Calculated properties

- oxidative addition reaction IrCl₃ + SiH₂Cl₂ → Ir(SiH₂Cl)Cl₄ in the gas phase: ωB97X-D3(BJ) (remark: a species has a lower, rearranged form; an atom bridges the metal and another atom in the product) r(Si···Cl) in the product (cleaved bond) 3.97 Å, Mayer bond order of the broken Si-Cl bond in the product 0.03, Ir-Si distance in the product (new bond) 2.42 Å, Mayer bond order of the new Ir-Si bond in the product 0.68, Ir-Cl distance in the product (new bond) 2.24 Å, Mayer bond order of the new Ir-Cl bond in the product 0.99
- the transition state of the gas-phase ligand exchange VCl4 + SiH(CH3)3 → VHCl3 + SiCl(CH3)3, doublet path: ωB97X-D3(BJ) length of the developing silicon–chlorine bond 2.46 Å, BO_Mayer(Si–Cl) of the forming bond 0.48
- the transition state of the gas-phase oxidative addition CoCl2 + SiH2Cl2 → Co(SiH2Cl)Cl3, sextet path: ωB97X-D3(BJ) breaking Si–Cl bond length 2.09 Å, MBO(Si–Cl) for the breaking bond 0.97, length of the developing cobalt–silicon bond 3.20 Å, BO_Mayer(Co–Si) of the forming bond 0.23, length of the developing cobalt–chlorine bond 2.58 Å, BO_Mayer(Co–Cl) of the forming bond 0.33
- vapor-phase exchange reaction of RhCl₃ with SiH₃N(CH₃)₂ yielding Rh(N(CH₃)₂)Cl₂ and SiH₃Cl: ωB97X-D3(BJ) new Si–Cl bond length in the second product 2.05 Å, Mayer bond order of the new Si-Cl bond in the second product 1.13, q(Si) (Hirshfeld, second product) 0.34 e